| Compound | Space group | Method | Result |
|---|---|---|---|
| C12H8O3S | P-1 | r2SCAN+rVV10 | average net Bader charge per C atom 0.04 e; average net Bader charge per H atom 0.09 e; average net Bader charge per O atom -1.31 e; average net Bader charge per S atom 2.68 e |
| orthorhombic Cr2Mo3O12 | Pbcn | r2SCAN+U | average net Bader charge per Cr atom 2.01 e; average net Bader charge per Mo atom 2.81 e; average net Bader charge per O atom -1.04 e |
| ThCo2GeC | Cmcm | r²SCAN | net spin moment 0.00 μ_B/atom |
| Ru1 Sn2 Y2 | Ibam | r²SCAN | Fermi-level DOS projected onto Y 4d orbitals (per eV per Y atom) 0.53; Fermi-level DOS projected onto Ru 4d orbitals (per eV per Ru atom) 0.50; Fermi-level DOS projected onto Sn 5s orbitals (per eV per Sn atom) 0.017; Fermi-level DOS projected onto Sn 5p orbitals (per eV per Sn atom) 0.29 |
| B4 Cs2 O9 Si1 | C2 | r2SCAN shifted to the HSE06 gap | n∞ 1.58; high-frequency relative permittivity 2.48; refractive index at a wavelength of 589 nm 1.59; double refraction at long wavelengths 0.022; birefringence (λ = 589 nm) 0.022; Abbe coefficient 79 |
| B4 Cr3 O12 Sr1 | R32 | r2SCAN+U | Fermi-level density of states 0.29 per eV per atom |
| S12 Zr7 | P-1 | r²SCAN | average net Bader charge per Zr atom 2.04 e; average net Bader charge per S atom -1.19 e |
| Cu18 Ga1 | R-3 | r²SCAN | CIE L* 86; CIELAB a* 2; colour coordinate b* 9; chroma (C*ab) 9 |
| Au1 La1 S2 Se1 Sr1 | Cmcm | r2SCAN+rVV10 | calculated smallest direct gap 1.91 eV; calculated band-gap energy (incl. SOC) 1.87 eV |
| RbY3F10 | Fm-3m | r2SCAN shifted to the HSE06 gap | n∞ 1.52; high-frequency relative permittivity 2.30; refractive index at a wavelength of 589 nm 1.52; Abbe coefficient 100; direct absorption onset at α = 1 μm⁻¹ 9.57 eV; calculated optical absorption onset relative to Eg 0.26 eV |
| Ce1 Cu2 P2 Rb1 | P-3m1 | r²SCAN | Cu NQCC (absolute value) 55.4 MHz; highest-frequency Cu NQR line 27.7 MHz; EFG Vzz (P) -1.92 ×10²¹ V/m²; EFG asymmetry parameter η at the P site 0.00 |
| F6 Mg1 Rh1 | C2/m | r2SCAN+rVV10 | effective hole mass in the layer plane 17 m0; effective hole mass for density of states calculations 16 m0; effective valence band density of states (300 K) 1.6e+21 per cm³; ΔE to next VB (same spin) 0.18 eV; depth of the opposite-spin valence-band top below the VBM 0.23 eV |
| Ba3 In9 Mg2 | Immm | r²SCAN | real part of the relative permittivity at 633 nm -6.4; imaginary relative permittivity (2nk) at 633 nm 28 |
| As1 Cs1 Mn1 | P4/nmm | r2SCAN+rVV10 | ΔEf -0.68 eV atom⁻¹ |
| Bi2 Cl8 Hg3 S2 | C2/m | r2SCAN shifted to the HSE06 gap with spin–orbit coupling | n∞ 2.24; high-frequency relative permittivity 5.04; refractive index at a wavelength of 589 nm 2.36; double refraction at long wavelengths 0.087; birefringence (λ = 589 nm) 0.096; Abbe coefficient 14 |
| Au1 Br3 Ce4 N4 | Amm2 | r2SCAN shifted to the HSE06 gap | calculated optical absorption onset relative to Eg 0.00 eV; direct absorption onset at α = 10 μm⁻¹ 2.20 eV; absorption coefficient at 589 nm from direct transitions 0.00 per μm; ideal PCE at 0.5 μm absorber thickness (direct transitions only) 20.4 % |
| Ag4 La5 Mg4 | I4/m | r²SCAN | Bader volume averaged over La sites 28.8 Å³; Bader volume averaged over Mg sites 12.7 Å³; Bader volume averaged over Ag sites 39.8 Å³ |
| Cr2 Ge1 Pt9 | P4/mmm | r²SCAN | on-site magnetic moment m_Cr 3.14 μB |
| Ca1 Cu1 Sn1 | P-6m2 | r²SCAN | width of the photon-energy range with hyperbolic dispersion 0.75 eV; mean interband ε″ (800–2500 nm) 5.6 |
| Mn1 Rh1 V2 | P4/mmm | r²SCAN | λ at the reflectance dip 420 nm; R at the reflectance dip 49 % |
| Ba3Ge2Bi2 | Immm | r2SCAN+rVV10 | CIE L* 65; CIELAB a* 3; colour coordinate b* -5; chroma (C*ab) 6 |
| Zr2BrCl3 | P-6m2 | r2SCAN+rVV10 | ΔEf -1.90 eV atom⁻¹ |
| KLiSeF6 | P312 | HSE | calculated smallest direct gap 5.81 eV; calculated band-gap energy (incl. SOC) 5.63 eV |
| Pd5Al3 | Pbam | r²SCAN | plasma energy ħω_p 3.82 eV; square root of the mean-square Fermi velocity 4.77 ×10⁵ m/s; product of resistivity and mean free path 17.8 ×10⁻¹⁶ Ω m²; smallest principal plasma frequency 3.44 eV; plasma frequency along the direction where it is highest 4.06 eV; ρλ product along the best axis 15.3 ×10⁻¹⁶ Ω m² |